First-principles data

| crystal | space group | system | method | density of states within about 0.4 eV of the Fermi level [states/eV per atom] |
|---|---|---|---|---|
| Ti3MoAl2 | P-3m1 | neutral Mo antisite on the Al site, supercell of 54 atoms | PBEsol | 0.596 |
| Hf3TiBi2P2 | P3m1 | - | TASK | 0.301 |